## cubic yttrium oxide (Ia3̄, #206), Hf replacing Y, charge -1, on the Y site with 6 O at 2.25 to 2.33 Å, atom: Y with 6 O at 2.24 to 2.46 Å, 3.5 Å from the defect
r2SCAN ΔSCF results
remark: such values missed their lab check, which had only other elements
core-level Y 3d binding-energy shift (relative to the same site in the perfect crystal): -1.01 eV
core-level Y 3d binding-energy shift (relative to the mean over Y's sites in the perfect crystal): -1.04 eV
initial-state part of the Y 3d shift (relative to the same site in the perfect crystal): -0.46 eV
final-state (screening) part of the Y 3d shift (relative to the same site in the perfect crystal): -0.55 eV